Simulation summary

optB88-vdW//rev-vdW-DF2 run on an adlayer of SiF on Mo(111), 1.2 nm² cell (remark: lies above a mixture of thinner and denser layers in rev-vdW-DF2) finished: E_f/adsorbate (mean) at 6.7 per nm², gas references HF, SiH4 and H2 = -2.70 eV